According to PBEsol, W3MoO12 (space group Cm) has a ΔEf of -2.16 eV per atom.
At the PET-OMat-S+D3(BJ) (machine-learned potential) level, a two-dimensional (2D) nanosheet of PtS2 (space group #164) (1-layer slab) shows a ΔEf of -0.35 eV per atom.
At the PET-OMat-S (machine-learned potential) level, Ga2AlNAs2 (space group #44) shows a ΔEf of -0.30 eV per atom.
At the PBE level, YScN2 (space group #12) shows a ΔEf of -1.76 eV per atom.